Calculated properties

Mg_In with added H near the a-HfO2/a-In2O3 interface, in the amorphous In2O3, 3.0 Å away from interface 1
functional: HSE06
remark: one site in one model; a metastable level; the glass itself may hold the carrier; its depth differs with its charge; this method missed its lab check
Fermi level above the amorphous In2O3 VBM at which charge states +2 and +1 have equal formation energy: 1.82 eV